{"compound": "BF3 adsorption on fluorinated bixbyite In2O3(111), bridging F coverage 3.4 nm⁻²", "system": "associative (non-dissociative) adsorption at 0.56 nm⁻²", "method": "HSE06-D3//r2SCAN+rVV10", "remark": "not checked against measurements", "energy of adsorption, negative when adsorption is favorable [eV]": -1.69}
{"compound": "hexagonal La2O3", "space_group": "P-3m1", "system": "Y on La's site next to a vacancy of O, charge +1, spin 1/2, on the O site with 6 La at a mean 2.73 Å, about Cs symmetry, nucleus: La with 6 O at 2.30 to 2.70 Å, 4.11 Å from the atom with the most spin", "method": "PBEsol on HSE06 geometries", "net unpaired spin inside the atomic Voronoi polyhedron [electrons]": 0.117}
{"compound": "perovskite-type SrZrO3 in which tin replaces 2 of the zirconium atoms in 8 formula units", "system": "1 SQS cell, stress = 0", "method": "PBEsol", "remark": "not checked against measurements", "formation energy relative to 0.75 perovskite SrZrO3 + 0.25 perovskite SrSnO3 [meV per formula unit]": -29.4}
{"compound": "Si(111)-(2×2) with adatoms and rest atoms and 7.8 HBr nm⁻² adsorbed on the initially clean surface", "system": "lateral cell area of 1.53 nm²", "method": "HSE06//r2SCAN+rVV10", "remark": "a rebuilt layer, which a real surface needn't reach; r2SCAN+rVV10 missed its lab check on level shifts", "ΔV_vac relative to the unmodified surface, referenced to the bulk-like potential in the slab interior [eV]": 0.67}
{"compound": "Al(CH3)2Cl* dissociation to Al(CH3)2* + Cl* on the RuAl(110) surface exposing both Al and Ru", "method": "rev-vdW-DF2", "remark": "this method puts whole depositions too far uphill", "energy change of the surface reaction, each species adsorbed on its own [eV]": -0.09}
{"compound": "Ru(0001), with a quarter layer of O in hcp hollows (2×2)", "system": "recoil ejection of O from the surface, PKA: outermost O with 3 O–Ru bonds to the surface, direction: outward normal, cell: 1.01 nm², temperature: 0 K", "method": "r2SCAN", "remark": "this method missed its lab check on differences between elements' cohesive energies", "rigid dissociation energy for loss of neutral O (no atoms relaxed) [eV]": 5.98}
{"compound": "gas-phase protolysis Hf(N(CH3)2)3Cp + HI → Hf(N(CH3)2)2CpI + HN(CH3)2", "method": "ωB97X-D3(BJ)", "ΔrS(298 K, 1 bar) [J/(mol K)]": 15.8, "zero-point energy correction to the reaction enthalpy [kJ mol⁻¹]": 19.3}
{"compound": "wurtzite gallium mononitride", "space_group": "P63mc, hexagonal", "system": "F-Sc pair (F_i–Sc_Ga), minimum-energy configuration at every charge state", "method": "r2SCAN", "remark": "not checked against measurements", "relaxation volume in charge state -1 with the Fermi level at the valence band maximum [Å^3]": 13.5, "relaxation volume in charge state -1 with the Fermi level at the conduction band minimum [Å^3]": 7.7, "∂E^f/∂ε_biax, (001) plane, tensile ε > 0, q = -1, EF = VBM [meV/%]": -249, "strain derivative of the defect formation energy for uniaxial stress along [100] (tensile strain positive), charge state -1, EF at the VBM, minimum over defect orientations [meV/%]": -87, "max. dE_f/dε over orientations (uniaxial stress ∥ [100], tensile ε > 0, q = -1, EF = E_VBM) [meV/%]": -78}
{"compound": "HfB2", "space_group": "P6/mmm", "system": "Bi migration by the vacancy mechanism, on Hf's site, paired with a vacancy of Hf", "method": "optB86b-vdW on r2SCAN geometries", "remark": "the same calculation in r2SCAN missed its lab check; may not be converged with the cell's size; an upper bound", "extrinsic diffusion activation energy (fixed vacancy concentration) [eV]": 5.34}
{"compound": "TiSi", "space_group": "Pnma", "system": "interstitial Rh", "method": "optB86b-vdW on r2SCAN geometries", "remark": "not checked against measurements", "E_sol(Rh) vs. bulk Rh [eV]": 2.62}
{"compound": "amorphous mixed oxide of indium, gallium and zinc in the atomic proportions 2:3:1", "system": "mean spectrum of 8 random O atoms, pristine, quenched model 1, 1 eV broadening, energies calibrated against the measured ZnO peak", "method": "r2SCAN with half a core hole", "remark": "not checked against measurements; a learned potential made the glass", "O K-edge σ_abs at peak 1 of 2 [Mb]": 1.03, "O K-edge absorption cross section at the 2nd of 2 peaks [Mb]": 0.97}
{"compound": "amorphous mixed oxide of indium, gallium and zinc in the atomic proportions 1:4:1", "system": "Zn atom (bonded to 4 O; 3.63 Å from the defect) at interstitial H (charge -1; as H on metal; nearest metals Zn at 1.7 Å, In at 1.8 Å, Ga at 2.8 Å, Ga at 2.9 Å and Ga at 3.4 Å)", "method": "r2SCAN", "remark": "such values missed their lab check; a learned potential made the glass; usually not the lowest form at this charge", "⁶⁷Zn C_Q [MHz]": -18.4, "ηQ": 0.77}